PBE run on jacobsite (Fe2MnO4) (remark: not the ground state; doubtful) finished: density of states within about 0.4 eV of the Fermi energy = 1.020 states/eV per atom, spin polarisation in the vicinity of the Fermi level = -5.86 %
PET-OMAD-S (machine-learned potential) run on ordered Ta1.5Nb1.5P2N [C2] finished: S-wave velocity of the polycrystalline material = 3.396 km/s, θ_D from the mean sound velocity = 467.9 K
PBE run on LaPd2P2 [Fmmm] finished: density of states within about 0.4 eV of the Fermi energy = 0.308 states/eV per atom
PBE+D3(BJ) run on AgAuO (silver gold oxide) [Cmme], neutral O monovacancy (V_O), 24-atom supercell, referenced to the pure elements (remark: doubtful: it includes the strain energy of another functional's geometry) finished: formation enthalpy = 0.24 eV
PBEsol run on Cs2PdI6 (cesium palladium iodide) [I4/mmm], (100) face, 18.5 Å thick film finished: IP = 5.89 eV
PBEsol run on Hf3TiO8 [Immm], (010) surface, 10.0 Å film finished: specific surface energy = 1.21 J/m²
PET-OMat-S (machine-learned potential) run on Ir-Al compound IrAl [P3m1], Si on the Al site (Si_Al) (site 2 of 4), 1-in-16 doping, with -3% equibiaxial strain parallel to (0001) finished: substitution energy E_sub = 0.50 eV
PBEsol run on ordered BaSi0.5Ge1.5 [C222_1] finished: mass density = 5.389 g/cm³, mean nearest-neighbour distance = 2.738 Å, lattice parameter a = 6.650 Å, b = 14.51 Å, unit cell dimension c = 6.651 Å, average distance from Ge to its 3 nearest neighbors = 2.592 Å
PBE+D3(BJ) run on MgPb3I8 (magnesium lead iodide) [P2/m] finished: ΔE_f = -1.03 eV/atom
PBE0@PBE run on ordered W0.75Mo0.25SSe [P1] finished: calculated max. energy gap near E_F = 1.908 eV, calculated energy gap between occupied and unoccupied states = 1.908 eV
PBE run on Lu2YN3 (lutetium yttrium nitride) [Immm], (010) face, 9.6 Å thick film finished: mean nearest-neighbour distance = 2.318 Å, film thickness measured between the outermost atomic centers = 7.193 Å, minimum atomic pair distance r_min = 2.301 Å
PET-OMAD-S (machine-learned potential) run on As2Ga2InP [Imm2] finished: volume = 23.5 Å^3/atom
r2SCAN+rVV10 run on Ni6AuCu2Sn3 [P-3m1], (10-10) surface, 7.3 Å film finished: calculated VBM–CBM gap = 0.00 eV
LDA run on Ti2Fe4SnC (titanium iron tin carbide) [P4/mmm] finished: density of states within about 0.4 eV of the Fermi energy = 0.582 states/eV per atom
HSE06+D3(BJ) run on Cd2SSe [P3m1], (11-20) surface, 4.3 Å film finished: electron affinity = 3.46 eV
r2SCAN+rVV10 run on C3NTi4 [Pm-3m] finished: bulk modulus K = 278 GPa
HSE06 run on YScN2 (yttrium scandium nitride) [P4/mmm] finished: calculated VBM–CBM gap = 0.98 eV
r2SCAN run on Ba2SnPbO6 (barium tin lead oxide) [P4/mmm] finished: calculated VBM–CBM gap = 0.00 eV
r2SCAN run on RuAs4 (ruthenium arsenide) [P2_1/c], (010) face, 5.1 Å thick film finished: work function Φ = 4.67 eV
B3LYP run on SrMg2N2 (strontium magnesium nitride) [P-3m1], neutral Sr self-interstitial (Sr_i), 30-atom simulation cell (remark: doubtful) finished: total spin magnetic moment of the cell = 0.000 Bohr magnetons
PBEsol run on Ta2NbC3 [I4/mmm], (001) surface, 20.0 Å film finished: specific surface energy = 1.63 J/m²
PBE+D3(BJ) run on Cu15Al4 [P4/mmm] finished: density of states within about 0.4 eV of the Fermi energy = 0.300 states/eV per atom
PBEsol run on MnZnTe2 (manganese zinc telluride) [R3m], neutral Te monovacancy (V_Te) (next to 3 Mn and 1 Zn), 28-atom simulation cell (remark: not the ground state) finished: maximum local spin moment = 4.308 Bohr magnetons
PBE run on WN (tungsten nitride) [P6_3mc], (10-10) face, 10.0 Å thick film finished: work function Φ = 4.71 eV [experiment: WN (phase not stated): work function = 5 eV]
PBEsol run on Ag-Ni-Sn compound Ag2NiSn [Pmn2_1], (100) face, 9.1 Å thick film (remark: doubtful) finished: density of states within about 0.2 eV of the Fermi energy = 0.561 states/eV per atom
PBE run on YPbPSe [P4/mmm] finished: density of states within about 0.2 eV of the Fermi energy = 0.041 states/eV per atom
PBEsol+D3 run on α-SnO [P4/nmm], sheet, 1 layer finished: IP = 5.27 eV [experiment: SnO (P4/nmm): ionisation energy = 4.65 eV (film, p-type, measured in air, photoelectron spectroscopy in air)]
SCAN run on ordered In0.6Ga0.4P0.2As0.8 [Cm], neutral In monovacancy (V_In) (next to 3 As and 1 P), 30-atom supercell, referenced to the pure elements (remark: doubtful: it includes the strain energy of another functional's geometry) finished: formation enthalpy = 3.83 eV
LAK run on SSc2SeTe, free-standing 2D crystal (remark: doubtful) finished: electron affinity = 4.91 eV
PBE run on In2PSb [R3m], (11-20) surface, 4.4 Å film finished: calculated VBM–CBM gap = 1.48 eV
PBE run on (100)-oriented HfSiTe surface [P4/nmm], 7.3 Å thick film finished: specific surface energy = 1.39 J/m²
rev-vdW-DF2 run on Hf3S5Se [P3m1], neutral Hf monovacancy (V_Hf) (site 2 of 3), 36-atom supercell, referenced to the pure elements (remark: doubtful) finished: formation enthalpy = 8.99 eV